| Compound | Symmetry | System | Theory | Remark | Result |
|---|---|---|---|---|---|
| gaseous GaMe2(OH) | - | name: hydroxodimethylgallium | ωB97M-V//ωB97X-D3(BJ) | not checked against measurements; the ion is at best metastable | electron affinity E(optimized neutral) − E(optimized anion) -0.11 eV; vertical photodetachment energy of the anion 0.75 eV |
| reaction Mo(HN(CH3)2)N* → MoN* + HN(CH3)2* on Mo/N-terminated β-Mo2N(001) | - | - | harmonic transition-state theory on rev-vdW-DF2 | this method missed its lab check on barriers | log10 of the reverse rate constant in s⁻¹ at 300 °C, per site at unit coverages 6.6 |
| amorphous SiO2 with 4.1 OH/nm² | - | reaction OH* + tBuCOOH → O2CtBu* + H2O (tBuCOOH = pivalic acid), simulation cell cross-section 1.45 nm² | HSE06-D3(BJ)//r2SCAN+rVV10 | r2SCAN+rVV10 missed its lab check on barriers; one patch of a glass that a learned potential made; the saddle covers only part of the step; the slab has a lower form | reaction barrier from the adsorbed state 1.27 eV; energy of the transition state with respect to the separated reactants -0.10 eV |
| gaseous ReO(OMe) | - | name: methoxooxorhenium | binary-encounter-Bethe (BEB) theory on Hartree-Fock orbitals with an ωB97M-V threshold | not checked against measurements; Hartree-Fock's electronic state may differ from DFT's | total electron-impact ionization cross section at the peak 10.3 Å²; position of the maximum in the electron ionisation cross-section 84 eV |
| dissociative electron ionisation of an isolated SiF3(NCO) molecule giving neutral SiF2(NCO), F⁺ and 2 outgoing electrons | - | - | PBE0-D3(BJ)//ωB97X-D3(BJ) | not checked against measurements | thermodynamic threshold energy at 0 K 24.16 eV |
| amorphous In-Ga-Zn oxide (In:Ga:Zn = 4:1:1) | - | O atom (bonded to 3 In and 1 Ga; 3.12 Å from the defect) at an O vacancy holding two H (charge +2; as one H on metal and a hydroxyl; the missing O was bonded to 3 In and 1 Ga; nearest metals In at 2.2 Å, In at 2.2 Å, In at 2.3 Å, Ga at 2.4 Å and In at 3.1 Å) | DFT (r2SCAN) | such values missed their lab check; a learned potential made the glass | ¹⁷O quadrupolar coupling constant C_Q -1.81 MHz; ηQ 0.61 |
| polar Pca2₁ phase of Hf0.5Zr0.5O2 with 6.25 cat.% Sc and compensating vacancies on 1.56% of O sites | - | (111)-oriented film, ε = +3% (biaxial), one Hf15Zr15Sc2O63 special quasirandom structure, monodomain, x1 along the long cell axis, x3 along P referenced to fluorite | DFT (LDA) | not checked against measurements | piezoelectric constant e33 -1.51 C/m²; piezoelectric constant e31 -2.16 C/m²; piezoelectric constant e32 -2.00 C/m²; piezoelectric constant e15 -0.24 C/m²; piezoelectric constant e24 0.98 C/m² |
| otherwise H-terminated Si(110) | - | reaction GeH2(g) → GeH2* (addition to dangling bonds; the Ge atom bridges the two sites) at two bonded surface atoms (bare Si and bare Si), periodic surface cell, 1.25 nm² | r2SCAN+rVV10 | - | newly formed Ge-Si bond length in the product (shorter of two) 2.39 Å; r(Ge-Si) of the longer of the two newly formed bonds in the final state 2.39 Å |
| gas-phase dissociation IrCp(C2H4)⁺ → IrCp + C2H4⁺ | - | - | ωB97M-V//ωB97X-D3(BJ) | not checked against measurements; unsure, as CCSD(T) disagrees | ΔE_diss(0 K) 6.27 eV |
| elementary step CH2CCC* → CH2C* + C2* on NiSi(111) with mixed Ni/Si termination | - | - | r2SCAN+rVV10//rev-vdW-DF2 | not checked against measurements | reaction energy relative to isolated adsorbed species, without coadsorbate interactions 0.47 eV |
| TiO2 in the rutile structure with Al on 1 of the Ti sites and H on 1 of the interstitial sites in 8 formula units | - | (101) film with in-plane lattice fixed to SnO2, most favorable arrangement found, P1 symmetry, in the ideal rutile frame, one domain, fixed-cell response at 0 K | DFT-PBEsol | the same calculation in r2SCAN+rVV10 missed its lab check; for one orientation of the dopants; the cell is polar, so this may be a frozen ferroelectric's response; undoped rutile TiO2 comes out much too soft | average static dielectric constant 89.9; static dielectric constant εs normal to the film plane 65.8; εs along a 67.6; static dielectric constant along b 84.9; static k value in the c direction 117 |
| a-HfO2 (6.7 F/nm²) | - | C atom (bonded to 3 H and N; one of 2 alike) of intact adsorbed SiMe3(NMe2), adsorbate coverage of 0.84 per nm² | PBEsol ΔSCF on r2SCAN+rVV10 geometries | not checked against measurements; one small patch, and a learned potential made the glass; the surface is metastable, as it has a lower form | binding-energy offset of the C 1s XPS peak from that of C bonded to 3 H and one N in gas-phase N-(trimethylsilyl)dimethylamine 0.15 eV |
| substitutional Zn at the Al site 2.2 Å below the Al/Rh-terminated RhAl(110) surface | - | - | rev-vdW-DF2 | - | Δz of Zn from the topmost clean-surface atoms (positive outward) -2.22 Å; Zn off-centering distance 0.03 Å; shortest Zn–Rh distance 2.54 Å; shortest Zn–Al distance 2.96 Å; Bader charge on Zn 0.39 e; maximal displacement magnitude among host atoms 0.04 Å |
| wz-AlN:Be,Si with 25% Be and 25% Si as percentages of all cation sites | - | zero stress, one Al24Be12Si12N48 special quasirandom structure (SQS) | DFT (LDA) | the same calculation in r2SCAN+rVV10 missed its lab check | εxx^∞ (x ⊥ c) 4.59; high-frequency relative permittivity ε∞ along c 4.79 |
| regular Si-Si bond with added 2 H near the interface of SiO2 on Si(001) | - | z = 0.2 Å into amorphous SiO2, with z = 0 at interface 2 | hybrid DFT (HSE06) | one site in one model; not checked against measurements | ΔE_pass (molecular H2 reference, EF at Si midgap, negative if exothermic) 0.50 eV |
| Ir(Me-amd)(CO)2 adsorbed on Si-terminated IrSi(011) (axes b < a < c) | - | Me-amd: N,N'-dimethylacetamidinate | detailed balance with unit sticking on r2SCAN+rVV10//rev-vdW-DF2 | the same calculation in rev-vdW-DF2 missed its lab check on binding energies | log10(k_des/s⁻¹) at 200 °C -22.3; log10(k_des/s⁻¹) at 300 °C -14.7; log10(k_des/s⁻¹) at 400 °C -9.5 |
| amorphous In-Ga oxide (In:Ga = 1:2) | - | In atom (neighbours O at 2.05, 2.13, 2.14, 2.21, 2.34 and 2.41 Å; nearest metal In at 3.09 Å; 5.46 Å from the defect) at an O vacancy (charge +1; the missing O was bonded to 2 In and 1 Ga; nearest metals Ga at 1.9 Å, In at 2.1 Å, In at 2.7 Å, Ga at 3.5 Å and Ga at 3.5 Å) | LAK on r2SCAN geometries | a learned potential made the glass; this form is never the stable one in HSE06 | s-orbital spin population in the atom's PAW sphere 0.001 electrons; p spin population ρp inside the atom's PAW sphere 0.001 electrons; atomic d spin population ρd within the PAW radius 0.001 electrons |
| amorphous Ga-Zn-O with Ga:Zn = 1:1 | - | Zn atom (bonded to 4 O; 3.97 Å from the defect) at an O vacancy (charge 0; the missing O was bonded to 1 Ga and 2 Zn; nearest metals Ga at 1.4 Å, Zn at 1.6 Å, Zn at 2.2 Å, Ga at 3.1 Å and Ga at 3.5 Å) | LAK on r2SCAN geometries | such values missed their lab check; a learned potential made the glass | electric quadrupole interaction constant C_Q(⁶⁷Zn) 20.1 MHz |
| single adatom of Mo on Cu(111) with one quarter of its top-layer sites taken by Ti | - | - | RPBE | the same calculation in r2SCAN+rVV10 missed its lab check on metal adatoms; the added element's arrangement is assumed | adsorption energy referenced to the isolated gas-phase atom (negative if bound) -2.697 eV |
| amorphous In-Ga-Zn oxide (In:Ga:Zn = 3:1:2) | - | O atom (bonded to 2 In, 1 Ga and 1 Zn; to 1 In, 1 Ga and 1 Zn without the defect; 2.90 Å from the defect) at interstitial H (charge +1; as a hydroxyl; nearest metals In at 2.5 Å, Zn at 2.5 Å, Zn at 2.5 Å, Ga at 2.7 Å and Ga at 3.0 Å) | HSE06 on r2SCAN geometries | such values missed their lab check; a learned potential made the glass | ¹⁷O quadrupolar coupling constant C_Q 2.89 MHz |
| gaseous Al(CH2tBu)Cl | - | name: chloro(neopentyl)aluminium | ωB97M-V//ωB97X-D3(BJ) | not checked against measurements | first adiabatic ionization energy 6.26 eV |
| scandium-doped wurtzite GaN, 50% of cation sites, column-ordered along the c direction | - | stress-free Ga24Sc24N48 supercell, coherent polarization reversal via the layered hexagonal structure | DFT (r2SCAN) | not checked against measurements | ferroelectric switching barrier 97.2 meV per formula unit; E_reversed − E_initial (dopants fixed in place) -0.1 meV per formula unit |
| polar Pca2₁ phase of HfO2 with 18.8 cat.% Cr and compensating vacancies on 4.69% of O sites | - | zero stress, one Hf26Cr6O61 special quasirandom structure (SQS) | DFT (LDA) | not checked against measurements; uncertain, as one strain is very soft | arithmetic mean of the Voigt and Reuss bulk moduli 167 GPa; GH 82 GPa |
| gas-phase reaction MoO2Cl2(PMe3) → MoO2Cl2 + PMe3 | - | - | a collision-limit estimate on ωB97M(2)//PBE0-D3(BJ) | not checked against measurements | log₁₀ of the upper-bound high-pressure-limit rate coefficient in s⁻¹ at 200 °C 7.5; log₁₀ of the upper-bound high-pressure-limit rate coefficient in s⁻¹ at 300 °C 9.4; log₁₀ of the upper-bound high-pressure-limit rate coefficient in s⁻¹ at 400 °C 10.7 |
| gas-phase reaction Al(NEtMe)3 + H2S → Al(NEtMe)2(SH) + HNEtMe | - | - | transition-state theory on CCSD(T)//PBE0-D3(BJ) | not checked against measurements; the reactants first form a complex; the barrier from the reactants' complex may be much higher | log10 of the rate per molecule in s⁻¹ at a co-reactant partial pressure of 100 Pa and 200 °C 2.7; log10 of the rate per molecule in s⁻¹ at a co-reactant partial pressure of 100 Pa and 300 °C 2.5; log10 of the rate per molecule in s⁻¹ at a co-reactant partial pressure of 100 Pa and 400 °C 2.4 |
| polar Pca2₁ phase of ZrO2 with 3.12 cat.% Mg and compensating vacancies on 1.56% of O sites | - | +2% biaxially strained (111) film, disorder represented by a single Zr31MgO63 SQS, concerted polarization flip along the tetragonal pathway | DFT-PBEsol | the same calculation in r2SCAN+rVV10 missed its lab check; real films switch at far lower fields | Ec,int from the path's maximum slope, forward direction 6.4 MV/cm; intrinsic switching field from the maximum slope of the energy path, backward 3.8 MV/cm |
| dissociative electron ionisation of an isolated TeBr4 molecule giving neutral TeBr3, Br⁺ and 2 outgoing electrons | - | - | CCSD(T)//ωB97X-D3(BJ) | not checked against measurements | thermodynamic threshold energy at 0 K 13.48 eV |
| β-silicon nitride | - | vacancy–Si defect pair (V(N)–Si(N)), charge +2, C1 symmetry, atom: the defect's Si, with 1 N and 3 Si as neighbours | PBEsol at r2SCAN's lattice | - | largest wavenumber from the one-atom partial Hessian (rest of the lattice frozen) 531 cm^-1 |
| gaseous Ti(NMe2)2 | - | name: bis(dimethylamido)titanium | ωB97X-D3(BJ) | - | ZPE 4.431 eV |
| Al2Ca | #227 | randomly distributed Ca vacancies, Ca-site fraction 18%, overall site fraction 5.9/100 | DFT-PBEsol | - | smallest nearest-neighbour separation between calcium atoms 3.40 Å; smallest separation between any calcium atom and its nearest aluminum neighbour 3.15 Å; smallest nearest-neighbour separation between aluminum atoms 2.69 Å |
| amorphous Al2O3 with 7.2 OH/nm² | - | reaction O-H* + AlMe2(OiPr) → O-AlMe(OiPr)* + CH4 (AlMe2(OiPr) = isopropoxodimethylaluminium) at a full inhibitor layer of bis(dimethylamino)dimethylsilane (bound by SiMe2(NMe2)2 + H* → SiC4H12N* + C2H7N; 1.8 per nm²), less one molecule per cell,, simulation cell cross-section 1.11 nm² | r2SCAN+rVV10 | one patch of a glass that a learned potential made; the slab has a lower form | atoms-in-molecules (AIM) charge of the reacting Al atom at the transition state 2.48 e; atoms-in-molecules (AIM) charge of the reacting C atom at the transition state -0.68 e |
| ZnS (zinc sulfide) | #216 | (111) coherent twin boundary, rotation-type twin, boundary-to-boundary separation 34 Å | TASK on r2SCAN geometries | not checked against measurements | calculated bandgap of the fault-free crystal 3.892 eV |